First-principles data

Calculations on the (Si_Hf + W_Hf) complex in monoclinic hafnium oxide (P21/c) (charge +1, spin 1/2, about C1 symmetry, nucleus: O with 1 W at 1.91 Å and 2 Hf at 2.23 to 2.28 Å, 1.91 Å from the atom with the most spin) with DFT-HSE06 yield a principal ¹⁷O hyperfine value (smallest in size) of 4.14 MHz, a principal ¹⁷O hyperfine value (middle in size) of -8.99 MHz, a principal ¹⁷O hyperfine value (largest in size) of 10.1 MHz and a core-polarization part of the isotropic ¹⁷O hyperfine coupling of 0.67 MHz.
With DFT-HSE06, we obtain for the Cr_Al defect in sapphire (alumina) (charge -2, spin 5/2, about C3 symmetry, nucleus: O with 4 Al at 1.84 to 1.99 Å, 3.14 Å from the atom with the most spin, mean of 3 alike) a principal ¹⁷O hyperfine value (smallest in size) of -0.74 MHz, a principal ¹⁷O hyperfine value (middle in size) of -0.80 MHz, a principal ¹⁷O hyperfine value (largest in size) of -2.08 MHz and a core-polarization part of the isotropic ¹⁷O hyperfine coupling of 0.10 MHz.
Calculations on the (Nb_Zr + Sc_Zr) complex in monoclinic zirconia (charge -1, spin 1/2, about C1 symmetry, nucleus: O with 1 Nb at 2.13 Å and 3 Zr at 2.16 to 2.28 Å, 2.13 Å from the atom with the most spin) with DFT-HSE06 yield a principal ¹⁷O hyperfine value (smallest in size) of 3.44 MHz, a principal ¹⁷O hyperfine value (middle in size) of -3.46 MHz, a principal ¹⁷O hyperfine value (largest in size) of 4.86 MHz and a core-polarization part of the isotropic ¹⁷O hyperfine coupling of 0.40 MHz.
With DFT-HSE06, we obtain for Hf on Ga's site next to Zn on Ga's site in beta-Ga2O3 (C2/m) (charge +1, spin 1/2, on the Ga site with 4 O at a mean 1.84 Å and the Ga site with 6 O at a mean 2.00 Å, about C1 symmetry, nucleus: O with 3 Ga at 1.87 to 2.03 Å, 2.38 Å from the atom with the most spin) a principal ¹⁷O hyperfine value (smallest in size) of -13.4 MHz, a principal ¹⁷O hyperfine value (middle in size) of -13.5 MHz, a principal ¹⁷O hyperfine value (largest in size) of -143 MHz and a core-polarization part of the isotropic ¹⁷O hyperfine coupling of 37.1 MHz.
Calculations on the (Al_Zr + Y_Hf) complex in HZO (Pc) (polar orthorhombic phase, Hf and Zr in alternate (001) planes, charge -1, spin 1/2, about C1 symmetry, nucleus: O with 1 Al at 1.92 Å, 1 Zr at 2.40 Å and 1 Y at 2.43 Å, with the most spin) with DFT-HSE06 (remark: this charge is never the stable one) yield a principal ¹⁷O hyperfine value (smallest in size) of 73.4 MHz, a principal ¹⁷O hyperfine value (middle in size) of 74.8 MHz, a principal ¹⁷O hyperfine value (largest in size) of -297 MHz and a core-polarization part of the isotropic ¹⁷O hyperfine coupling of 106 MHz.
With DFT-HSE06, we obtain for Sc on Mg's site next to Sc on Mg's site in MgO (Fm-3m) (charge 0, spin 1, about D2h symmetry, nucleus: O with 5 Mg at 2.07 to 2.12 Å and 1 Sc at 2.25 Å, 2.25 Å from the atom with the most spin, mean of 4 alike) a principal ¹⁷O hyperfine value (smallest in size) of 0.53 MHz, a principal ¹⁷O hyperfine value (middle in size) of -0.89 MHz, a principal ¹⁷O hyperfine value (largest in size) of 0.97 MHz and a core-polarization part of the isotropic ¹⁷O hyperfine coupling of 0.39 MHz.
Calculations on the (Mg_Si + Cu_i) complex in alpha-quartz silica (P3221) (charge +2, spin 3/2, about C1 symmetry, nucleus: O with 2 Si at 1.60 to 1.63 Å, 5.28 Å from the atom with the most spin) with DFT-HSE06 yield a principal ¹⁷O hyperfine value (smallest in size) of 1.45 MHz, a principal ¹⁷O hyperfine value (middle in size) of 1.53 MHz, a principal ¹⁷O hyperfine value (largest in size) of -14.6 MHz and a core-polarization part of the isotropic ¹⁷O hyperfine coupling of 4.36 MHz.